First-principles data

Compound; Case; Theory; Remark; Result
amorphous In-Ga-Zn oxide (In:Ga:Zn = 1:4:1); "O atom (bonded to 1 In and 2 Ga; 2.97 Å from the defect) at an O vacancy holding two H (charge +2; as one H on metal and a hydroxyl; the missing O was bonded to 2 Ga and 1 Zn; nearest metals Ga at 1.9 Å, Ga at 2.2 Å, Zn at 2.6 Å, Ga at 3.0 Å and Ga at 3.6 Å)"; HSE06 on r2SCAN geometries; "such values missed their lab check; a learned potential made the glass"; ¹⁷O quadrupolar coupling constant C_Q 5.52 MHz
amorphous InGaZnO_x (In/Ga/Zn molar ratio 1/3/2); "O atom (neighbours Ga at 1.89 Å (which has 4 O), Zn at 1.93 Å (3 O), Ga at 1.96 Å (5 O); 2.99 Å from the defect) at an O vacancy (charge 0; the missing O was bonded to 2 Ga and 1 Zn; nearest metals Ga at 1.5 Å, Ga at 1.6 Å, Zn at 1.9 Å, Ga at 3.5 Å and Zn at 3.5 Å)"; HSE06 on r2SCAN geometries; "such values missed their lab check; a learned potential made the glass"; "¹⁷O quadrupolar coupling constant C_Q 5.11 MHz; asymmetry ηQ of the quadrupole coupling tensor 0.23"
glassy Ga2O3; "O atom (bonded to 3 Ga; 2.70 Å from the defect) at an O vacancy (charge 0; the missing O was bonded to 3 Ga; nearest metals Ga at 1.6 Å, Ga at 1.8 Å, Ga at 2.1 Å, Ga at 3.1 Å and Ga at 3.3 Å)"; LAK on r2SCAN geometries; "such values missed their lab check; a learned potential made the glass"; ¹⁷O quadrupolar coupling constant C_Q 5.55 MHz
amorphous In-Ga-Zn oxide (In:Ga:Zn = 3:1:1); O atom (bonded to 1 In, 1 Ga and 1 Zn at 1.85 to 2.25 Å), defect-free, quenched sample 7; r2SCAN with semicore states; "such values missed their lab check; a learned potential made the glass"; ¹⁷O quadrupolar coupling constant C_Q 2.02 MHz
a-Ga-Zn-O (cation ratio Ga:Zn = 1:1); O atom (bonded to 2 Ga and 2 Zn at 1.87 to 2.21 Å), quenched structure 8, no defects; r2SCAN with semicore states; "such values missed their lab check; a learned potential made the glass; the sign means little, as η is near 1"; ¹⁷O quadrupolar coupling constant C_Q -2.10 MHz
amorphous InGaZnO_x (In/Ga/Zn molar ratio 1/2/1); O atom (bonded to 1 In, 1 Ga and 2 Zn at 1.88 to 2.32 Å) (the higher in coupling of 2 such), quenched structure 5, no defects; r2SCAN with semicore states; "such values missed their lab check; a learned potential made the glass"; ¹⁷O quadrupolar coupling constant C_Q -2.05 MHz
amorphous InGaZnO_x (In/Ga/Zn molar ratio 4/1/1); "O atom (bonded to 4 In; 3.46 Å from the defect) at interstitial H (charge +1; as a hydroxyl; nearest metals In at 2.4 Å, In at 2.6 Å, In at 2.7 Å, Ga at 2.8 Å and Ga at 2.8 Å)"; HSE06 on r2SCAN geometries; "such values missed their lab check; a learned potential made the glass; includes a lasting rearrangement of the glass"; ¹⁷O quadrupolar coupling constant C_Q -1.88 MHz
amorphous In-Zn oxide (In:Zn = 1:1); O atom (bonded to 2 In and 2 Zn at 1.94 to 2.16 Å), defect-free, quenched sample 5; LAK on r2SCAN geometries; "such values missed their lab check; a learned potential made the glass"; ¹⁷O quadrupolar coupling constant C_Q -2.42 MHz
amorphous Ga-Zn oxide (Ga:Zn = 2:1); "O atom (bonded to 2 Ga and 1 Zn; 2.55 Å from the defect) at an O vacancy holding two H (charge 0; as two H on metals; the missing O was bonded to 2 Ga and 2 Zn; nearest metals Ga at 2.2 Å, Ga at 2.4 Å, Zn at 2.5 Å, Zn at 2.6 Å and Ga at 3.6 Å)"; HSE06 on r2SCAN geometries; "such values missed their lab check; a learned potential made the glass"; ¹⁷O quadrupolar coupling constant C_Q 4.95 MHz
a-Ga-Zn-O (cation ratio Ga:Zn = 1:5); "O atom (bonded to 4 Zn; 2.93 Å from the defect) at an O vacancy holding one H (charge +1; as H on metal; the missing O was bonded to 4 Zn; nearest metals Zn at 1.6 Å, Zn at 2.0 Å, Zn at 2.1 Å, Zn at 2.9 Å and Zn at 3.5 Å)"; LAK on r2SCAN geometries; "such values missed their lab check; a learned potential made the glass"; ¹⁷O quadrupolar coupling constant C_Q 1.48 MHz
amorphous InGaZnO_x (In/Ga/Zn molar ratio 3/2/1); O atom (bonded to 4 In at 2.14 to 2.44 Å), quenched structure 4, no defects; r2SCAN with semicore states; "such values missed their lab check; a learned potential made the glass"; ¹⁷O quadrupolar coupling constant C_Q 3.33 MHz
amorphous InGaZnO_x (In/Ga/Zn molar ratio 2/1/2); "O atom (bonded to 1 In, 1 Ga and 2 Zn; 3.73 Å from the defect) at an O vacancy with one H 3.5 Å away (charge -1; as H on metal; the missing O was bonded to 1 In, 1 Ga and 1 Zn; the metals nearest to the vacant site are Zn at 1.7 Å, In at 1.9 Å, In at 2.4 Å, Zn at 3.3 Å and In at 3.4 Å)"; DFT-r2SCAN; "such values missed their lab check; a learned potential made the glass; it may ionize in a larger cell; metals trap two of the electrons, and in HSE06 such forms are almost never as stable as charge +1"; "¹⁷O quadrupolar coupling constant C_Q 0.88 MHz; asymmetry ηQ of the quadrupole coupling tensor 0.82"
a-In-Ga-O (cation ratio In:Ga = 1:2); "O atom (bonded to 3 Ga; 3.16 Å from the defect) at interstitial H (charge +1; as a hydroxyl; nearest metals Ga at 2.5 Å, Ga at 2.7 Å, Ga at 2.7 Å, In at 2.7 Å and Ga at 3.3 Å)"; LAK on r2SCAN geometries; "such values missed their lab check; a learned potential made the glass"; ¹⁷O quadrupolar coupling constant C_Q 6.07 MHz
amorphous InGaZnO_x (In/Ga/Zn molar ratio 1/3/6); "O atom (bonded to 1 Ga and 2 Zn; to 1 In, 1 Ga and 2 Zn without the defect; 3.04 Å from the defect) at an O vacancy holding one H (charge -1; as H on metal; the missing O was bonded to 1 In, 1 Ga and 2 Zn; nearest metals Zn at 1.9 Å, Zn at 2.0 Å, Ga at 2.0 Å, In at 2.2 Å and Zn at 2.8 Å)"; LAK on r2SCAN geometries; "such values missed their lab check; a learned potential made the glass; it may ionize in a larger cell; metals trap two of the electrons, and in HSE06 such forms are almost never as stable as charge +1"; ¹⁷O quadrupolar coupling constant C_Q 4.69 MHz
amorphous InGaZnO_x (In/Ga/Zn molar ratio 2/1/3); "O atom (bonded to 1 In, 1 Ga and 2 Zn; 3.21 Å from the defect) at an O vacancy (charge 0; the missing O was bonded to 2 In, 1 Ga and 1 Zn; nearest metals In at 2.3 Å, In at 2.4 Å, Zn at 2.5 Å, Ga at 3.0 Å and Zn at 3.2 Å)"; LAK on r2SCAN geometries; "such values missed their lab check; a learned potential made the glass"; ¹⁷O quadrupolar coupling constant C_Q -3.21 MHz
amorphous InGaZnO_x (In/Ga/Zn molar ratio 2/3/1); "O atom (bonded to 1 In and 2 Ga; 3.89 Å from the defect) at an O vacancy (charge +2; the missing O was bonded to 1 In and 2 Ga; nearest metals Ga at 2.3 Å, Ga at 2.4 Å, In at 2.6 Å, Zn at 2.8 Å and Ga at 3.1 Å)"; LAK on r2SCAN geometries; "such values missed their lab check; a learned potential made the glass; includes a lasting rearrangement of the glass"; ¹⁷O quadrupolar coupling constant C_Q 4.21 MHz
a-In-Zn-O (cation ratio In:Zn = 1:5); "O atom (bonded to 4 Zn; 3.24 Å from the defect) at interstitial H (charge -1; as a hydroxyl; nearest metals Zn at 2.4 Å, Zn at 2.5 Å, Zn at 2.7 Å, Zn at 2.8 Å and Zn at 2.8 Å)"; DFT-r2SCAN; "such values missed their lab check; a learned potential made the glass; it may ionize in a larger cell; metals trap two of the electrons, and in HSE06 such forms are almost never as stable as charge +1"; "¹⁷O quadrupolar coupling constant C_Q 4.22 MHz; asymmetry ηQ of the quadrupole coupling tensor 0.20"
amorphous phase of InGaZnO4 (3 K/ps quench); "O atom (bonded to 2 Ga and 1 Zn; 2.56 Å from the defect) at interstitial H (charge +1; as a hydroxyl; nearest metals Ga at 2.3 Å, Ga at 2.6 Å, In at 2.8 Å, Zn at 2.9 Å and In at 3.0 Å)"; DFT-r2SCAN; "such values missed their lab check; a learned potential made the glass; includes a lasting rearrangement of the glass"; "¹⁷O quadrupolar coupling constant C_Q 4.67 MHz; asymmetry ηQ of the quadrupole coupling tensor 0.66"
amorphous Ga-Zn oxide (Ga:Zn = 1:2); "O atom (bonded to 1 Ga and 2 Zn; 3.51 Å from the defect) at an O vacancy holding one H (charge -1; as H on metal; the missing O was bonded to 1 Ga and 2 Zn; nearest metals Zn at 1.4 Å, Ga at 1.6 Å, Zn at 2.3 Å, Zn at 3.2 Å and Zn at 3.3 Å)"; HSE06 on r2SCAN geometries; "such values missed their lab check; a learned potential made the glass; metals trap two of the electrons, and in HSE06 such forms are almost never as stable as charge +1"; ¹⁷O quadrupolar coupling constant C_Q 3.74 MHz
amorphous In-Ga oxide (In:Ga = 2:1); O atom (bonded to 1 In and 2 Ga at 1.89 to 2.12 Å), defect-free, quenched sample 6; LAK on r2SCAN geometries; "such values missed their lab check; a learned potential made the glass"; ¹⁷O quadrupolar coupling constant C_Q 4.46 MHz
a-Ga-Zn-O (cation ratio Ga:Zn = 5:1); "O atom (bonded to 3 Ga; to 4 Ga without the defect; 3.84 Å from the defect) at interstitial H (charge +1; as a hydroxyl; nearest metals Ga at 2.4 Å, Ga at 2.4 Å, Ga at 2.4 Å, Ga at 2.5 Å and Ga at 2.9 Å)"; HSE06 on r2SCAN geometries; "such values missed their lab check; a learned potential made the glass"; ¹⁷O quadrupolar coupling constant C_Q 4.22 MHz
amorphous InGaZnO_x (In/Ga/Zn molar ratio 1/1/4); "O atom (bonded to 2 In and 2 Zn; 3.97 Å from the defect) at interstitial H (charge -1; as a hydroxyl; nearest metals Zn at 2.5 Å, Zn at 2.7 Å, Zn at 2.8 Å, Zn at 2.8 Å and Ga at 3.0 Å)"; DFT-r2SCAN; "such values missed their lab check; a learned potential made the glass; metals trap two of the electrons, and in HSE06 such forms are almost never as stable as charge +1; the sign means little, as η is near 1"; "¹⁷O quadrupolar coupling constant C_Q 3.42 MHz; asymmetry ηQ of the quadrupole coupling tensor 0.90"
amorphous In-Ga-Zn oxide (In:Ga:Zn = 3:1:2); "O atom (bonded to 3 In and 1 Ga; 2.87 Å from the defect) at interstitial H (charge -1; as a hydroxyl; nearest metals Ga at 2.4 Å, Ga at 2.5 Å, In at 2.6 Å, In at 2.7 Å and Zn at 3.2 Å)"; HSE06 on r2SCAN geometries; "such values missed their lab check; a learned potential made the glass; it may ionize in a larger cell; metals trap two of the electrons, and in HSE06 such forms are almost never as stable as charge +1"; ¹⁷O quadrupolar coupling constant C_Q -1.15 MHz
a-In-Ga-O (cation ratio In:Ga = 1:5); "O atom (bonded to 3 Ga; 3.46 Å from the defect) at an O vacancy (charge +2; the missing O was bonded to 3 Ga; nearest metals Ga at 1.9 Å, Ga at 2.2 Å, Ga at 2.8 Å, Ga at 3.0 Å and Ga at 3.3 Å)"; DFT-r2SCAN; "such values missed their lab check; a learned potential made the glass; includes a lasting rearrangement of the glass"; "¹⁷O quadrupolar coupling constant C_Q 5.89 MHz; asymmetry ηQ of the quadrupole coupling tensor 0.47"
glassy In2O3; O atom (bonded to 4 In at 2.14 to 2.24 Å), quenched structure 7, no defects; r2SCAN with semicore states; "such values missed their lab check; a learned potential made the glass; the sign means little, as η is near 1"; ¹⁷O quadrupolar coupling constant C_Q -1.63 MHz
a-In-Ga-O (cation ratio In:Ga = 1:1); O atom (bonded to 3 Ga at 1.82 to 1.88 Å), quenched structure 8, no defects; r2SCAN with semicore states; "such values missed their lab check; a learned potential made the glass"; ¹⁷O quadrupolar coupling constant C_Q 5.42 MHz
a-In-Zn-O (cation ratio In:Zn = 1:2); "O atom (bonded to 1 In and 2 Zn; 3.81 Å from the defect) at an O vacancy (charge +2; the missing O was bonded to 2 In and 2 Zn; nearest metals In at 2.2 Å, Zn at 2.2 Å, In at 2.3 Å, Zn at 2.8 Å and Zn at 3.4 Å)"; HSE06 on r2SCAN geometries; "such values missed their lab check; a learned potential made the glass"; ¹⁷O quadrupolar coupling constant C_Q 4.62 MHz
a-In-Zn-O (cation ratio In:Zn = 2:1); O atom (bonded to 4 In at 2.11 to 2.24 Å) (the higher in coupling of 2 such), quenched structure 7, no defects; r2SCAN with semicore states; "such values missed their lab check; a learned potential made the glass"; ¹⁷O quadrupolar coupling constant C_Q 3.44 MHz
amorphous InGaZnO_x (In/Ga/Zn molar ratio 10/1/1); "O atom (of a hydroxyl; neighbours In at 2.16 Å (which has 5 O), In at 2.29 Å (6 O), In at 2.46 Å (6 O); H at 0.972 Å; 0.97 Å from the defect) at interstitial H (charge +1; as a hydroxyl; nearest metals In at 2.7 Å, In at 2.7 Å, In at 2.7 Å, In at 3.2 Å and In at 3.2 Å)"; HSE06 on r2SCAN geometries; "such values missed their lab check; a learned potential made the glass; the structure isn't a minimum in HSE06"; "¹⁷O quadrupolar coupling constant C_Q -6.38 MHz; asymmetry ηQ of the quadrupole coupling tensor 0.11"
a-In-Ga-O (cation ratio In:Ga = 3:1); "O atom (bonded to 3 In; to 3 In and 1 Ga without the defect; 3.95 Å from the defect) at an O vacancy (charge +2; the missing O was bonded to 3 In and 1 Ga; nearest metals In at 2.1 Å, In at 2.2 Å, In at 2.6 Å, Ga at 2.6 Å and In at 3.6 Å)"; LAK on r2SCAN geometries; "such values missed their lab check; a learned potential made the glass"; ¹⁷O quadrupolar coupling constant C_Q 3.67 MHz
amorphous InGaZnO_x (In/Ga/Zn molar ratio 2/1/1); O atom (bonded to 2 In and 1 Ga at 1.83 to 2.11 Å), quenched structure 8, no defects; LAK on r2SCAN geometries; "such values missed their lab check; a learned potential made the glass"; ¹⁷O quadrupolar coupling constant C_Q 4.52 MHz
amorphous InGaZnO_x (In/Ga/Zn molar ratio 1/1/2); "O atom (neighbours Ga at 1.94 Å (which has 4 O), Zn at 2.00 Å (4 O), Zn at 2.02 Å (3 O), Zn at 2.04 Å (4 O); 2.5 Å from the defect) at an O vacancy (charge 0; the missing O was bonded to 2 In and 2 Zn; nearest metals Zn at 1.6 Å, In at 1.9 Å, In at 2.4 Å, Zn at 2.6 Å and Ga at 3.3 Å)"; LAK on r2SCAN geometries; "such values missed their lab check; a learned potential made the glass"; "¹⁷O quadrupolar coupling constant C_Q 2.37 MHz; asymmetry ηQ of the quadrupole coupling tensor 0.81"